DFT results

With DFT (r2SCAN), we obtain for Li2Cu2O3 [P-1, no. 2] a calculated E_g^dir of 0.82 eV.
Calculations on Tl2MgSnTe4 [C2/c, no. 15] with r2SCAN+rVV10 yield a D_calc of 6.01 g/cm^3, an E_hull (compound itself excluded from the hull) of 74 meV atom⁻¹ and an E_coh per atom of 2.91 eV/atom.
With DFT (r2SCAN), we obtain for an A15 Nb3Te(221) slab a specific surface energy of 1.81 J/m².
With revTPSS, we obtain for TaNiB [Cmcm, no. 63] a D_calc of 12.77 g/cm^3 and an electronic DOS g(E_F) of 0.35 per eV per atom.
With r2SCAN+rVV10, we obtain for ZnScInSe4 [C2/c, no. 15] a cell volume per atom of 25.2 A^3/atom.
With r2SCAN+rVV10, we obtain for TaFe2As3 [P63/mmc] a net spin moment of 0.00 Bohr magnetons per atom.
Calculations on Sr3NiO5 [P4/mmm, no. 123] with DFT (r2SCAN) (remark: the magnetic order is undecided) yield a highest magnetic moment on any atom of 0.60 μ_B, a spontaneous magnetization of 0.07 T, a spin polarization ratio at the Fermi energy (absolute value) of 74 % and a ferromagnetic stabilization energy relative to the lowest competing magnetic order of 0.0 meV per magnetic atom.
With DFT (r2SCAN), we obtain for perovskite terbium chromite an E_form of -3.24 eV/atom.
Calculations on Li5Hf3Ti4Te14 [P-3m1, no. 164] with DFT (r2SCAN) yield a D_calc of 6.25 g/cm^3, an E_hull (compound itself excluded from the hull) of 11 meV atom⁻¹, an E_coh per atom of 3.97 eV/atom and an electronic DOS g(E_F) of 0.35 per eV per atom.
Calculations on a NiAs-type magnesium telluride(20-21) slab with r2SCAN+rVV10 (remark: perhaps lowered by a distortion) yield a specific surface energy of 0.13 J/m².
Calculations on SrYO2 [P21/m, no. 11] with DFT (r2SCAN) (remark: the magnetic order is undecided) yield a highest magnetic moment on any atom of 0.13 μ_B, a spontaneous magnetization of 0.00 T and a spin polarization ratio at the Fermi energy (absolute value) of 8 %.
Calculations on GeW2O7 [P-1] with r2SCAN+U+rVV10 yield a calculated E_g^dir of 1.17 eV.
With DFT (r2SCAN), we obtain for Zr2WN4 [P63/mmc, no. 194] (remark: the magnetic order is undecided) a net spin moment of 0.00 Bohr magnetons per atom.
With DFT (r2SCAN), we obtain for Cu2HfO5 [P1, no. 1] an E_form of -1.67 eV/atom.
Calculations on NaFeGa4O8 [Pm, no. 6] with r2SCAN+U yield a highest magnetic moment on any atom of 3.92 μ_B, a spontaneous magnetization of 0.00 T and a ferromagnetic stabilization energy relative to the lowest competing magnetic order of -122 meV per magnetic atom.
Calculations on FePd2Al3 [P4/mmm] with DFT (r2SCAN) yield an E_form of -0.67 eV/atom.